Q: What does r2SCAN+rVV10 give for monoclinic Cu2GeS3 (element: Li)?
A: The mean lithium binding energy at interstitial sites is 1.32 eV, the mean lithium intercalation potential is 1.32 V, the volume expansion upon Li insertion is 14.3 %, the moles of Li atoms taken up per mole of host formula units is 1 and the energy above the convex hull of competing phases when fully loaded with lithium is 93 meV atom⁻¹.